compound, space group, case, method, result, experimental value
CdMg2Zn3, "P6_3/mmc, hexagonal", -, "PBEsol, harmonic", "lowest optical phonon at Γ (negative if imaginary) by PBEsol 61 cm⁻¹; highest phonon at Γ without the LO shift by PBEsol 252 cm⁻¹; lowest phonon among the waves that double the cell (negative if imaginary) by PBEsol 31 cm⁻¹; most imaginary phonon (negative, or 0 if there is none) by PBEsol 0 cm⁻¹; top of the phonon spectrum by PBEsol 252 cm⁻¹; mean phonon frequency by PBEsol 139 cm⁻¹", -
GeO4Pt, "P2/m, monoclinic", -, r²SCAN, volume 10.1 Å³/atom, -
LuO8TlW2, "P-3m1, trigonal", -, r²SCAN, volume 19.1 Å³/atom, -
Cu4Li2Na2S5, "R-3m, rhombohedral", -, "r²SCAN, from the optical spectrum", plasma energy of the free electrons 3.01 eV, -
C2O2Tl, "C2/m, monoclinic", -, DD-r²SCANH with spin-orbit coupling, computed band gap 4.05 eV, -
Be3Mg3Pt2, "R-3m, rhombohedral", -, r²SCAN, formation energy -0.47 eV/atom, -
STh2, "R-3m, rhombohedral", -, r²SCAN, volume 28.4 Å³/atom, -
TlLaGeCl6, P3, -, "r²SCAN, of the electrons alone, at long wavelengths", birefringence 0.040; refractive index 2.033, -
Rb2Hg3PbBi4, P4mm, -, "r²SCAN, from the optical spectrum", plasma energy of the free electrons 2.98 eV, -
ordered As2Te1.5S1.5, "P-1, triclinic", -, r²SCAN+rVV10, volume 27.1 Å³/atom, -
Sb(SO4)Cl, P-1, -, r²SCAN+rVV10, formation energy -1.37 eV/atom, -
Sb2Se5Sn2, "C2/m, monoclinic", -, r²SCAN+rVV10, computed band gap 0.00 eV, -
Ga4Mo3O16Zn4, "P6_3mc, hexagonal", -, r²SCAN, formation energy -1.96 eV/atom, -
SrYAl2Si2, P63/mmc, -, r²SCAN, density 3.52 g/cm³; energy above competing phases 29 meV/atom; cohesive energy 4.28 eV/atom; states at Fermi level 0.32 per eV per atom, -
I2Zr, "R3m, rhombohedral", -, HSE, computed least direct gap 1.65 eV, "I2Zr (α (β-MoTe2 type), P21/m): band gap = 0.1 eV (approximate, electrical)"
Be2P2Sc, "P-3m1, trigonal", -, linear response in PBEsol, electron-phonon coupling λ 0.29, -
NaP3Rb2Zn3, "P-62m, hexagonal", -, rev-vdW-DF2, volume 24.5 Å³/atom, -
Mg2ZnF6, P321, -, HSE, computed band gap 8.05 eV, -
Li3MgPb4, "Im-3m, cubic", -, GGA-PBEsol, logarithmic mean energy of the phonons that couple 5.9 meV; London penetration depth without defects 32 nm; coherence length without defects 347 nm; spread of the superconducting gap over the Fermi surface 44 %; product of λ and the phonons' mean square energy 92 meV², -
AsNaS2, "C2/c, monoclinic", -, r²SCAN+rVV10, magnetic moment 0.00 μB/atom, -
BaBiCuS3, "P2_1/m, monoclinic", -, HSE, computed least direct gap 1.85 eV, -
α-K2Te2, -, -, r²SCAN+rVV10, "lowest optical vibration at Γ 30 cm⁻¹; highest vibration at Γ, with the longitudinal shift 175 cm⁻¹", -
NaAs, P212121, -, r²SCAN+rVV10, volume 23.6 Å³/atom, -
AsLiO5Th3, "P4/nmm, tetragonal", temperature: 300, Boltzmann equation in r²SCAN, "mean lattice thermal conductivity at 300 K by the Boltzmann equation in r2SCAN 7.71 W/(m K); lattice thermal conductivity in r2SCAN at 300 K in the worst direction 2.89 W/(m K); ratio of the lattice thermal conductivity in r2SCAN at 300 K in the best direction to that in the worst 3.5; mean width of the phonons, as a share of their frequency, in r2SCAN at 300 K 1.7 %; share of the lattice thermal conductivity that is tunnelling between modes at 300 K by the Boltzmann equation in r2SCAN 5 %", -
BrInTe, "Pnnm, orthorhombic", -, r²SCAN+rVV10, formation energy -0.69 eV/atom, -
GaAsO4, I-4, -, a fit to the RPA's screening (on r²SCAN's bands), inverse range of the screening 1.29 Å⁻¹, -
Be2Ni3Si3, "R3m, rhombohedral", -, r²SCAN, resistivity at 300 K 9.6 μΩ cm, -
Ca2SbTe4Tl, "C2/c, monoclinic", -, HSE, computed least direct gap 1.50 eV, -
Bi2Cl4HgSe2, "C2/m, monoclinic", -, GGA-PBEsol, static dielectric constant 35.5, -
BiPoTh, "I4/mmm, tetragonal", -, r²SCAN+rVV10, density 11.09 g/cm³; energy above competing phases 21 meV/atom; cohesive energy 4.66 eV/atom; states at Fermi level 0.40 per eV per atom, -
NaO3Ta, "R3c, rhombohedral", -, r²SCAN, electronic permittivity by r2SCAN 4.61, -
C2CsO6Sc, "R-3m, rhombohedral", -, r²SCAN, magnetic moment 0.00 μB/atom, -